First-principles data

Q: What does DFT (r2SCAN) give for the Cr-Al compound Cr2Al3 (P4132)?
A: The per-atom electron population of the occupied Cr(3d) states is 5.2, the normalized first moment of the occupied Cr 3d projected density of states about EF is -2.16 eV, the per-atom electron population of the occupied Al(3p) states is 2.2 and the normalized first moment of the occupied Al 3p projected density of states about EF is -4.07 eV.

Task: estimate the DFT (r2SCAN) result for the Sc-Mg-Zn-Al compound ScMgZnAl (Pmmm).
Answer: per-atom electron population of the occupied Sc(3d) states 2.2, normalized first moment of the occupied Sc 3d projected density of states about EF -1.53 eV, per-atom electron population of the occupied Zn(3d) states 10, normalized first moment of the occupied Zn 3d projected density of states about EF -7.32 eV, per-atom electron population of the occupied Al(3p) states 3.0 and normalized first moment of the occupied Al 3p projected density of states about EF -2.50 eV

Q: What does r2SCAN+rVV10 give for CsSrPS4 (P21/m)?
A: The per-atom electron population of the occupied Cs(5p) states is 6.0, the occupied Cs 5p band centre relative to the VBM is -7.49 eV, the per-atom electron population of the occupied P(3p) states is 2.8, the per-atom electron population of the occupied S(3p) states is 4.9 and the occupied S 3p band centre relative to the VBM is -1.93 eV.

Q: What does r2SCAN+U give for NaCuCrCl6 (sodium copper chromium chloride) (C2)?
A: The per-atom electron population of the occupied Cu(3d) states is 9.3, the occupied Cu 3d band centre relative to the VBM is -3.49 eV, the per-atom electron population of the occupied Cr(3d) states is 4.4, the occupied Cr 3d band centre relative to the VBM is -2.23 eV, the per-atom electron population of the occupied Cl(3p) states is 5.5 and the occupied Cl 3p band centre relative to the VBM is -2.08 eV.

Task: estimate the DFT (r2SCAN) result for SrSc3B4O12 (R32).
Answer: per-atom electron population of the occupied Sc(3d) states 1.1, normalized first moment of the occupied Sc 3d projected density of states about EF -3.08 eV, per-atom electron population of the occupied B(2p) states 1.0, normalized first moment of the occupied B 2p projected density of states about EF -4.24 eV, per-atom electron population of the occupied O(2p) states 4.9 and normalized first moment of the occupied O 2p projected density of states about EF -2.59 eV

Task: estimate the DFT (r2SCAN) result for ZnLi4SeO6 (C2).
Answer: per-atom electron population of the occupied Zn(3d) states 9.9, occupied Zn 3d band centre relative to the VBM -4.25 eV, per-atom electron population of the occupied Se(4p) states 1.4, occupied Se 4p band centre relative to the VBM -6.42 eV, per-atom electron population of the occupied O(2p) states 5.1 and occupied O 2p band centre relative to the VBM -2.70 eV

Q: What does r2SCAN+rVV10 give for Cs2PaI8 (cesium protactinium iodide) (C2/m)?
A: The per-atom electron population of the occupied Cs(5p) states is 6.0, the normalized first moment of the occupied Cs 5p projected density of states about EF is -8.74 eV, the per-atom electron population of the occupied Pa(6d) states is 2.8, the per-atom electron population of the occupied Pa(5f) states is 1.6, the normalized first moment of the occupied Pa 5f projected density of states about EF is -2.30 eV and the per-atom electron population of the occupied I(5p) states is 5.2.

Task: estimate the DFT (r2SCAN) result for K3SiF7 (P4/mbm).
Answer: per-atom electron population of the occupied K(3p) states 6.0, occupied K 3p band centre relative to the VBM -10.27 eV, per-atom electron population of the occupied Si(3p) states 0.6, occupied Si 3p band centre relative to the VBM -5.18 eV, per-atom electron population of the occupied F(2p) states 5.7 and occupied F 2p band centre relative to the VBM -2.69 eV